DFT results

compound  system  theory  remark  result
amorphous HfO2 with 6.7 OH per nm²  etch step *Hf + *OH + HBr(g) → *Hf-Br + H2O(g) (HBr turning OH into H2O), 1.19 nm² cell  rev-vdW-DF2//r2SCAN+rVV10  not checked against measurements; no saddle was found; one patch of a glass that a learned potential made; the barrier from the intact adsorbed state is unknown  overall activation energy with desorption included, taken as the largest climb from any state to a later one 0.53 eV
near-surface outward diffusion of atomic C in the Si-terminated IrSi(011) slab  axes b < a < c, 1.3 C atoms/nm², from its most stable site 2.15 to 4.3 Å deep to that up to 2.15 Å deep  RPBE on rescaled rev-vdW-DF2 geometries  not checked against measurements; a whole plane shifted sideways, so it may depend on the slab's size  overall activation barrier E_a (not ZPE-corrected) 1.46 eV
Pt(111) + 3.7 Cl nm⁻² (terrace)  etch step *PtCl3 + *Cl → PtCl4(g) (the Pt is an adatom, and takes Cl from the terrace), surface unit cell of 1.07 nm²  RPBE//r2SCAN+rVV10  not checked against measurements; a higher saddle may lie on the way; its electronic state is in doubt; the open-shell product is less sure  overall activation energy with desorption included, taken as the largest climb from any state to a later one 2.19 eV
O diffusion into the Cu(110) surface  O areal density 1.8 nm⁻², from the energetically preferred site in the top 2.15 Å to that 2.15–4.3 Å below the surface  rev-vdW-DF2  -  overall activation barrier E_a (not ZPE-corrected) 0.67 eV; ΔZPE‡ -0.01 eV; prefactor of the rate constant at 300 °C 5e+12 s⁻¹
inward hydrogen diffusion at WSi₂(112) (tetragonal phase, Si-terminated)  H coverage 1.2 atoms/nm², from the most stable surface site to the most stable subsurface site up to 2.15 Å deep  rev-vdW-DF2  not checked against measurements  overall activation barrier E_a (not ZPE-corrected) 1.79 eV; ΔZPE‡ -0.05 eV; prefactor of the rate constant at 300 °C 1.1e+13 s⁻¹
F/H-terminated AlN(10-10) (one F per surface Al, one H per surface N)  etch step *AlF + *NH + HF(g) + HF(g) → *AlF-F + *NH-H + HF(g) (HF splitting its H-F bond over AlF and NH, with a second HF as the proton's relay), 0.93 nm² supercell  RPBE//r2SCAN+rVV10  not checked against measurements; a better way to the gas may need less  effective barrier (largest energy rise from an earlier to a later state along the pathway, including desorption) 2.39 eV
amorphous SiO2 with 4.1 OH per nm²  etch step (*O)2SiF(OH) + HF(g) + H2O(g) → (*O)SiF2(OH) + *OH + H2O(g) (HF breaking the Si-O back bond, with H2O as the proton's relay), at a site where one Si atom starts bonded to F at 1.59, O at 1.59, O at 1.61, O at 1.63 Å, 1.45 nm² cell  HSE06-D3(BJ)//r2SCAN+rVV10  r2SCAN+rVV10 missed its lab check on barriers; a better way to the gas may need less; one patch of a glass that a learned potential made; one site of one small amorphous model; the reference surface relaxed to a lower form; the surface is metastable, as it has a lower form  overall activation energy with desorption included, taken as the largest climb from any state to a later one 0.89 eV
inward diffusion of P at the Ir(111) surface  1.7 P atoms/nm², from its most stable site on the surface to that 2.15 to 4.3 Å deep  BEEF-vdW on rescaled rev-vdW-DF2 geometries  not checked against measurements; the saddle leads to a state with a displaced host atom  overall activation barrier E_a (not ZPE-corrected) 5.06 eV